Simulation summary

NbZr2Hf2S10 in No. 156, neutral S vacancy defect (Vac_S) (site 8 of 10), 45-atom simulation cell
functional: HSE06+D3(BJ)
density of states N(E) averaged over approximately EF ± 0.4 eV: 0.299 states/eV per atom

NbTaTi2C4 in No. 99, Sc replacing Ti (Sc_Ti) (site 1 of 2), on 1 of 8 sublattice sites
functional: optB88-vdW
density of states N(E) averaged over approximately EF ± 0.4 eV: 0.271 states/eV per atom

Zn3MgCa2 in No. 194
functional: LDA
density of states N(E) averaged over approximately EF ± 0.4 eV: 0.550 states/eV per atom

MoCu7Au8 in No. 65, far configuration
functional: GGA-PBEsol
density of states N(E) averaged over approximately EF ± 0.4 eV: 0.430 states/eV per atom

Ni4Co3Mn3 in No. 99, Au replacing Ni (Au_Ni) (site 4 of 4), 25% Au doping
functional: rev-vdW-DF2+SOC
density of states N(E) averaged over approximately EF ± 0.4 eV: 1.128 states/eV per atom
total spin magnetic moment of the cell: 17.45 μ_B
maximum local spin moment: 3.333 μ_B
highest atom-resolved orbital moment mL in absolute value: 0.090 μ_B

Pt5Mg2Sb in No. 55
functional: LDA
density of states N(E) averaged over approximately EF ± 0.4 eV: 0.368 states/eV per atom

AlIn5N4As2 in No. 156, Pb replacing In (Pb_In) (site 1 of 5), on 1 of 15 sublattice sites
functional: HISS
density of states N(E) averaged over approximately EF ± 0.4 eV: 0.096 states/eV per atom

Nb2SSe3 in No. 187
functional: TPSS
density of states N(E) averaged over approximately EF ± 0.4 eV: 0.728 states/eV per atom

Ga4Au6Sr in No. 187
functional: TM
density of states N(E) averaged over approximately EF ± 0.4 eV: 0.341 states/eV per atom

NbZr5Hf2N8 in No. 10, Bi replacing Hf (Bi_Hf), on 1 of 4 sublattice sites
functional: LDA
density of states N(E) averaged over approximately EF ± 0.4 eV: 0.305 states/eV per atom

Sn3Ge2 in No. 119, neutral interstitial Sn (Sn_i), 30-atom simulation cell
functional: LDA
density of states N(E) averaged over approximately EF ± 0.4 eV: 0.154 states/eV per atom

CrMo2VN4 in No. 187, Nb replacing Mo (Nb_Mo), on 1 of 8 sublattice sites
functional: MGGAC
density of states N(E) averaged over approximately EF ± 0.4 eV: 0.475 states/eV per atom

RhTi2C in No. 166, N replacing C (N_C), on 1 of 7 sublattice sites
functional: r2SCAN+SOC
density of states N(E) averaged over approximately EF ± 0.4 eV: 0.613 states/eV per atom

SnNbTeS2Se in No. 8
functional: r2SCAN+D3(BJ)
density of states N(E) averaged over approximately EF ± 0.4 eV: 0.363 states/eV per atom

Pd2PtBa4 in No. 122, neutral Pd on the Pt site (Pd_Pt), 28-atom simulation cell
functional: HSE
density of states N(E) averaged over approximately EF ± 0.4 eV: 0.465 states/eV per atom

MnCeSi in No. 129, Ge replacing Si (Ge_Si), on 1 of 8 sublattice sites
functional: HSE
density of states N(E) averaged over approximately EF ± 0.4 eV: 0.749 states/eV per atom